[HSE06] Li2InSb (No. 225): theoretical energy gap = 0.00 eV
[r²SCAN] ThTiCo2Ge4 (No. 71): crystal density = 8.69 g/cm3, energy of cohesion = 4.97 eV atom⁻¹, DOS at EF = 0.479 per eV per atom
[LDA] Li2CrCl6 (No. 149): TD-DFT optical penetration depth δp at λ = 30.4 nm = 216.9 nm, TD-DFT optical penetration depth δp at λ = 58.4 nm = 9.3 nm, TD-DFT reflectivity R at λ = 30.4 nm = 0.32 %, TD-DFT reflectivity R at λ = 58.4 nm = 11.1 %, absorption length ratio L_abs(30.4 nm)/L_abs(58.4 nm) = 23.3
[r²SCAN] KZnH3 (No. 160): crystal density = 2.33 g/cm3, energy of cohesion = 2.00 eV atom⁻¹
[r²SCAN] Y4B5C4 (No. 71): formation energy from the elements = -0.56 eV atom⁻¹
[r²SCAN] NaLiZnO2 (No. 156): clamped-ion permittivity ε∞ computed with the r2SCAN functional = 3.33
[r²SCAN] RbBe2F5 (P321): net magnetization = 0.00 Bohr magnetons per atom
[r²SCAN] HgBC4N4 (No. 148) (remark: without LO-TO splitting): ω_max(Γ) = 2342 cm-1
[r²SCAN] Ge3SiS2F6 (P31m): crystal density = 3.54 g/cm3, E_hull (compound itself excluded from the hull) = 137 meV atom⁻¹, energy of cohesion = 4.21 eV atom⁻¹
[phonons alone in PBEsol, at 300 K] CsCl-type MgRh (Pm-3m): electron mean free path λ (300 K) = 16.0 nm
[r²SCAN] SrMgIn (No. 62): average volume per atom = 30.5 Å³/atom
[HSE06] (AsI3)(PI3) (No. 143): theoretical min. direct gap = 2.70 eV